- CoPt (space group P-3m1), (10-10)-oriented surface, d_slab = 9.2 Å: HSE06 hybrid DFT (remark: doubtful: it includes the strain energy of another functional's geometry) surface energy γ 1.68 J m-2
- Au3In2Sb (space group Cmcm), (010) surface, 11.1 Å film: r2SCAN+SOC (remark: doubtful: it includes the strain energy of another functional's geometry) surface energy γ 0.67 J m-2
- HfCrRuAl (space group F-43m), (110)-oriented surface, d_slab = 15.4 Å: mBEEF (remark: doubtful: it includes the strain energy of another functional's geometry) surface energy γ 2.37 J m-2
- Nb2Sn (space group I4/mmm), (001)-oriented surface, d_slab = 4.5 Å: r2SCAN meta-GGA surface energy γ 2.73 J m-2
- uranium monoantimonide (space group Pm-3m), (110)-oriented surface, d_slab = 15.6 Å: r2SCAN meta-GGA surface energy γ 0.64 J m-2
- Mg2YPd4Al (space group R-3m), (10-10)-oriented surface, d_slab = 3.9 Å: DFT (PBEsol) surface energy γ 1.39 J m-2
- SrMgSn (space group Pnma), (001)-oriented surface, d_slab = 8.7 Å: TM (remark: doubtful: it includes the strain energy of another functional's geometry) surface energy γ 0.85 J m-2
- Mg6Ir2Rh (space group P-3m1), (0001)-oriented surface, d_slab = 8.4 Å: DFT (PBEsol) surface energy γ 1.19 J m-2
- NbWMo3 (space group I4mm), (100) surface, 6.3 Å film: r2SCAN+SOC (remark: doubtful: it includes the strain energy of another functional's geometry) surface energy γ 3.55 J m-2
- Sc5Al3 (space group P4/mmm), (110) surface, 11.0 Å film: PET-OMAD-S (machine-learned potential) surface energy γ 1.24 J m-2
- MgNiIn (space group Pnma), (100)-oriented surface, d_slab = 12.8 Å: DFT-LDA (remark: doubtful: it includes the strain energy of another functional's geometry) surface energy γ 1.42 J m-2
- Ta4MoCr (space group P4/mmm), (110)-oriented surface, d_slab = 8.9 Å: r2SCAN+rVV10 surface energy γ 3.02 J m-2